Simulation summary

We ran r2SCAN on Ti4CoAlN2 [P-6m2, no. 187] (at 3 GPa) and found that its ΔV/V0 is -1.557 %. When VCl3 (vanadium(III) chloride) [R-3, no. 148] (at 2 GPa) is calculated with PBE+D3(BJ), the ΔV/V0 is -7.489 %. We ran r2SCAN on GeSnSTe [P4/mmm, no. 123] (at 3 GPa) and found that its ΔV/V0 is -4.952 %. We ran PBEsol on YNbO4 (yttrium niobate) [P-4m2, no. 115] (at 4 GPa) and found that its ΔV/V0 is -2.131 %. We ran PBEsol on Y2AgO4 [I4/mmm, no. 139] (at 8 GPa) and found that its ΔV/V0 is -4.999 %. When Ti3Nb3C4 [P-3m1] (at 5 GPa) is calculated with r2SCAN, the ΔV/V0 is -2.560 %. We ran PBEsol on GeSi5N8 [R-3m] (at 9 GPa) and found that its ΔV/V0 is -2.799 %. When Hg3AsSe4I [P63mc, no. 186] (at 4.5 GPa) is calculated with PBEsol, the ΔV/V0 is -12.76 %. When Ti2Sn [P63/mmc, no. 194] (at 2.5 GPa) is calculated with PBEsol, the ΔV/V0 is -1.865 %. We ran rev-vdW-DF2 on Sn4C3Ge [P3m1, no. 156] (at 2 GPa) and found that its ΔV/V0 is -2.155 %. We ran PBEsol on TiMoN2 [P63/mmc] (at 4 GPa) and found that its ΔV/V0 is -1.177 %. When CoNiAl2 [P4/mmm, no. 123] (at 12 GPa) is calculated with LDA, the ΔV/V0 is -5.291 %.